First-principles data

Be2BrCl3 [Cm]; DFT-HSE06 (remark: doubtful: it includes the strain energy of another functional's geometry); ΔE_mix vs. Ibam BeBr₂ and Ibam BeCl₂ 0.763 meV atom⁻¹